DFT results

Within r²SCAN, the (110) surface of BeGaSiBN4 (I-4) is found to have a γ_surf of 2.4 J/m^2.
Within GGA-PBEsol, the (201) surface of LaCoAl (C2/m) (no spin) is found to have a work function Φ of 3.7 eV.
A neutral O vacancy in K5InMo4O16 (No. 15) (O-rich) was studied in r²SCAN, where its formation enthalpy equals 4.6 eV.
Within MS2, double perovskite strontium aluminum tantalate (No. 225) is found to have a total magnetic moment per atom of 0.0 Bohr magnetons per atom.
BaPt4CdB2 (No. 121) was studied in r²SCAN, where its total magnetic moment per atom equals 0.0 Bohr magnetons per atom.
Within HSE, CuAlI4 (No. 23) is found to have a total magnetic moment per atom of 0.0 Bohr magnetons per atom.
CePd4Al8 (No. 139) was studied in r²SCAN, where its volumetric mass density equals 6.11 g/cm^3, its energy above the lowest-energy combination of other phases equals 35 meV/atom, its cohesive energy per atom equals 4.51 eV per atom and its density of states at the Fermi level equals 0.38 per eV per atom.
KTlLa4O4Te3 (No. 12) was studied in r²SCAN, where its shear modulus μ equals 23 GPa and its tensile modulus equals 57 GPa.
The (001) face of Cs2CrO4 (cesium chromate) (No. 62) (no spin) was studied in r²SCAN, where its γ_surf equals 0.2 J/m^2.
The (012) face of LuBi2Cu3O3Se3 (No. 59) was studied in r²SCAN, where its γ_surf equals 0.5 J/m^2.
PbZnAlF7 (No. 15) was studied in r²SCAN, where its shear modulus μ equals 26 GPa and its tensile modulus equals 70 GPa.
BiMgSbO6 (No. 102) was studied in G0W0 with the Wannier-Mott model (from r2SCAN) (remark: with the binding by the Wannier-Mott model), where its calculated optical band gap (G0W0-BSE) equals 2.04 eV and its energy of the lowest-lying direct excitonic state at the G₀W₀+BSE level equals 2.04 eV.
Within r²SCAN, A15 Nb3Te is found to have a ΔEf of -0.2 eV per atom.
CsZr9Bi6N6 (No. 157) was studied in r²SCAN, where its total magnetic moment per atom equals 0.0 Bohr magnetons per atom.
LiMgTeBr (No. 29) was studied in r2SCAN+rVV10, where its ΔEf equals -1.3 eV per atom.
Within r²SCAN, LaCdPTe (No. 156) is found to have a volumetric mass density of 5.59 g/cm^3 and a cohesive energy per atom of 3.80 eV per atom.